- V-doped 4H-SiC (P6₃mc, 1.3×10²¹ cm⁻³, 2.78% of C sites substituted), periodic array of neutral dopants, hexagonal site beside 4 Si, at the undoped r2SCAN lattice, site symmetry m, no SOC: HSE06 on r2SCAN geometries (remark: not checked against measurements; another form is close in energy, and other methods may prefer it) theoretical mean energy of the lowest majority-spin V d gap level relative to the VBM 0.39 eV, theoretical bottom of the lowest majority-spin V d level in the gap (above the valence band edge) 0.22 eV, theoretical top of the lowest in-gap V d level in the majority-spin channel, above the VBM 0.55 eV, filling of the lowest in-gap V d level (majority spin) 100 %, share on V of the lowest majority-spin V d level in the gap 49 %